We ran PET-MAD-S 1.6 (machine-learned potential) on InRhF6 (No. 148) and found that its incompressibility is 45 GPa.
We ran MACE-MPA-0 (machine-learned potential) on TiMoPdSi3 (Amm2) and found that its incompressibility is 141 GPa.
We ran HSE06 on Co2WGe2 (I4/mmm) and found that its incompressibility is 223 GPa.
When LiNbRhTl (No. 216) is calculated with PBEsol, the incompressibility is 150 GPa.
When Ti5Ru3 (No. 123) is calculated with r2SCAN, the incompressibility is 188 GPa.
We ran PET-OMat-S (machine-learned potential) on Hf2ZrCo4Ge2Si2 (No. 71) and found that its incompressibility is 171 GPa.
When MnCoF6 (No. 148) is calculated with MACE-MPA-0 (machine-learned potential) (remark: not the ground state), the incompressibility is 37 GPa.
We ran r²SCAN+rVV10 on SnHfSSe3 (No. 6) (cell parameters taken from SnTiSSe3) and found that its incompressibility is 47 GPa.
When Ga5InN6 (No. 25) is calculated with PET-OMat-S (machine-learned potential), the incompressibility is 155 GPa.
We ran PET-MAD-S 1.6 (machine-learned potential) on RaSr2Pb6As6 (P-31m) and found that its incompressibility is 35 GPa.
When LuScTl2Se4 (No. 10) is calculated with r2SCAN, the incompressibility is 47 GPa.
We ran PBEsol on Cd2PtSSe2 (No. 164) and found that its incompressibility is 84 GPa.
We ran PBEsol on Be2Si2P3Sb (No. 5) (cell parameters taken from Be2Si2P3As) and found that its incompressibility is 110 GPa.
When Sr3TiGeO7 (No. 107) is calculated with MACE-MPA-0+D3(BJ) (machine-learned potential), the incompressibility is 144 GPa.
We ran r2SCAN on W2N (No. 162) (cell parameters taken from Cr2N) and found that its incompressibility is 977 GPa.
When ZrPdHg2 (No. 123) is calculated with PET-OMat-S (machine-learned potential), the incompressibility is 103 GPa.